[vdW-DF3-opt2] trigonal Ta2WSnTe8 in P3m1: computed band gap = 0.00 eV
[HISS+SOC] Pb3CdS2Se2 in R-3m: computed band gap = 0.69 eV
[HISS+SOC] orthorhombic Hf4CN in Cmmm: computed band gap = 0.00 eV
[B3PW91] baddeleyite TiO2, +3% (001) biaxial strain: computed band gap = 4.09 eV [experiment: unstrained TiO2 (phase not stated): band gap = 3.2 eV (bulk)]
[TASK] tetragonal SrCl2 in P42/mnm: computed band gap = 8.26 eV [experiment: SrCl2 (Fm-3m): band gap = 7.5 eV]
[r2SCAN meta-GGA] MgCd2HgTe4 in P-42m, at 2 GPa: computed band gap = 1.20 eV
[HSE06 hybrid DFT] monoclinic BaSrMgAs2 in Cm: computed band gap = 1.62 eV
[TASK] triclinic TaVO5 in P-1: computed band gap = 2.30 eV
[HSE06 hybrid DFT] cubic NbCo2Sn in Fm-3m: computed band gap = 0.00 eV
[HISS] monoclinic Sn3Pb3Si4Ge2 in Cm (remark: doubtful): computed band gap = 0.23 eV
[HSE06 hybrid DFT] trigonal CsTlSnF6 in P312: computed band gap = 6.05 eV
[DFT (PBEsol)] Fe3Ge in Pm-3m, -1.6% biaxial strain in the (001) plane: computed band gap = 0.00 eV
[HSE06 hybrid DFT] trigonal SrBi2S6 in P-31m, uniaxial [1-100] strain of +1%: computed band gap = 0.76 eV
[PBEsol+SOC] tetragonal FePt2Zn in P4/mmm: computed band gap = 0.00 eV
[HSE12] rhombohedral SrSb2SnO6 in R3, +4.5% [0001] uniaxial strain, lateral dimensions fixed: computed band gap = 4.74 eV
[optPBE-vdW] tetragonal CsRbBr2F2 in I4mm, P = 2 GPa: computed band gap = 2.22 eV